Simulation summary

BaAu$_{2}$AlGa [P2$_{1}$/m, monoclinic], 2/2 SL; OFR2; reflectivity at 589 nm: 67.84 %; k (589 nm): 3.946; index of refraction at 193 nm: 0.939; k (193 nm): 1.695
TiSeS [Imma], 1 + 1 superlattice; TPSS; reflectivity at 589 nm: 34.77 %; index of refraction at 589 nm: 2.441; k (589 nm): 1.769; index of refraction at 193 nm: 0.935; k (193 nm): 1.426
Zr$_{3}$Sn [P6$_{3}$/mmc, hexagonal]; WC; reflectivity at 589 nm: 55.55 %; index of refraction at 589 nm: 3.083; k (589 nm): 3.328; index of refraction at 193 nm: 1.212; k (193 nm): 2.524
Ni$_{2}$PdPtSi$_{2}$ [P4mm, tetragonal], 1/1 SL; r2SCAN; reflectivity at 589 nm: 50.73 %; index of refraction at 589 nm: 3.214; k (589 nm): 2.887; index of refraction at 193 nm: 1.872; k (193 nm): 1.875
α-FeSi$_{2}$; WC; reflectivity at 589 nm: 45.79 %; index of refraction at 589 nm: 3.907; k (589 nm): 2.179; index of refraction at 193 nm: 2.164; k (193 nm): 3.260; vs measured: FeSi2 (phase not stated): refractive index = 5.5 (at 1000 nm, 298 K, approximate)
Al2SnBi2 [I4/mmm]; MS-PBEl; reflectivity at 589 nm: 81.36 %; index of refraction at 589 nm: 2.013; k (589 nm): 5.843; index of refraction at 193 nm: 0.360; k (193 nm): 2.083
Cu3Sn [P63/mmc]; SCAN+rVV10; reflectivity at 589 nm: 58.31 %; index of refraction at 589 nm: 3.095; k (589 nm): 3.596; index of refraction at 193 nm: 1.341; k (193 nm): 2.077
Zr$_{4}$In$_{2}$AlGa [Cmmm, orthorhombic], 1/1 SL; OFR2 (remark: doubtful: differences from other cells or methods may come from unequal k-meshes, smearings or other settings); reflectivity at 589 nm: 47.43 %; index of refraction at 589 nm: 3.139; k (589 nm): 2.598; index of refraction at 193 nm: 1.432; k (193 nm): 2.765
Sr$_{2}$InSi [Amm2, orthorhombic]; r2SCAN; reflectivity at 589 nm: 44.07 %; index of refraction at 589 nm: 3.131; k (589 nm): 2.308; index of refraction at 193 nm: 1.060; k (193 nm): 1.628
YSe$_{2}$ [Immm, orthorhombic]; r2SCAN (remark: doubtful: the cell's symmetry or starting geometry may have kept it from a lower structure); reflectivity at 589 nm: 13.13 %; index of refraction at 589 nm: 2.026; k (589 nm): 0.416
IrGe [Pnma, orthorhombic]; MVS; reflectivity at 589 nm: 41.06 %; k (589 nm): 1.982; index of refraction at 193 nm: 2.555; k (193 nm): 2.247
MgCdTe$_{2}$ [P4/mmm, tetragonal], 1/1 SL; r²SCAN-L; reflectivity at 589 nm: 35.47 %; index of refraction at 589 nm: 3.883; k (589 nm): 0.477; index of refraction at 193 nm: 1.455; k (193 nm): 2.315
tetragonal Th2CuAgAs2O2 [P-4m2]; TPSS; reflectivity at 589 nm: 46.37 %; index of refraction at 589 nm: 4.394; k (589 nm): 1.918; index of refraction at 193 nm: 2.208; k (193 nm): 1.704
KNaNb$_{2}$O$_{6}$ [P4mm, tetragonal], 1/1 SL; HSE06; reflectivity at 589 nm: 12.94 %; index of refraction at 589 nm: 2.124; k (589 nm): 0.000; index of refraction at 193 nm: 2.428; k (193 nm): 1.220; vs measured: Na0.5K0.5NbO3 (alloy, Amm2): refractive index = 2.247 (film, at 670 nm, in the basal plane, 298 K, waveguide refractometry)
CdHgSn$_{2}$Se$_{2}$ [Pmma, orthorhombic], 2/2 SL; PBEsol; reflectivity at 589 nm: 63.60 %; k (589 nm): 4.354; index of refraction at 193 nm: 0.819; k (193 nm): 1.573
CrN [Pnma, orthorhombic]; PBEsol (remark: doubtful: two programs disagree under PBEsol); reflectivity at 589 nm: 58.41 %; k (589 nm): 3.591
RuSi$_{2}$ [P4/mmm, tetragonal]; r2SCAN; reflectivity at 589 nm: 34.47 %; index of refraction at 589 nm: 3.420; k (589 nm): 1.157; index of refraction at 193 nm: 2.751; k (193 nm): 2.638
Hg3S2Se [Cc]; r2SCAN; reflectivity at 589 nm: 28.67 %; index of refraction at 589 nm: 3.088; k (589 nm): 0.778; index of refraction at 193 nm: 1.806; k (193 nm): 1.285
Pd$_{4}$Si [Cmmm, orthorhombic]; r2SCAN; reflectivity at 589 nm: 52.59 %; index of refraction at 589 nm: 2.699; k (589 nm): 3.015; k (193 nm): 1.587
MnPtS$_{4}$ [C2/m, monoclinic]; LDA; reflectivity at 589 nm: 44.17 %; index of refraction at 589 nm: 3.785; k (589 nm): 2.055; index of refraction at 193 nm: 1.829; k (193 nm): 1.304
ZrPdPtSiGe [C222, orthorhombic], 2/2 SL; r2SCAN; reflectivity at 589 nm: 49.01 %; index of refraction at 589 nm: 2.925; k (589 nm): 2.746; index of refraction at 193 nm: 1.851; k (193 nm): 2.069
TaRhCoCd [I-4m2]; MS-B86bl; reflectivity at 589 nm: 58.32 %; index of refraction at 589 nm: 3.893; k (589 nm): 3.663; index of refraction at 193 nm: 1.144; k (193 nm): 2.158
Hg$_{3}$ZnS$_{2}$Te$_{2}$ [P3m1, trigonal]; PBEsol; reflectivity at 589 nm: 32.30 %; index of refraction at 589 nm: 3.435; k (589 nm): 0.790; index of refraction at 193 nm: 1.698; k (193 nm): 1.962